Calculated properties

## clean Cu(111) surface, surface Cu atom (bonded to 9 Cu, and to B of the adsorbate; 0.1 Å above the adsorbate-free surface's top heavy atom; one of 3 alike) beside reacted BBr3 (split into BBr2 (on Cu) and Br (on Cu)), adsorbate coverage of 1.14 per nm²
RPBE ΔSCF on r2SCAN+rVV10 geometries results
remark: its lab check passed, but had no case like this; other products may be lower
binding energy Eb of the copper 2p3/2 level with respect to the Fermi energy after calibration to one experimental line: 932.83 eV
ΔEB(Cu 2p3/2) relative to the substrate line: 0.02 eV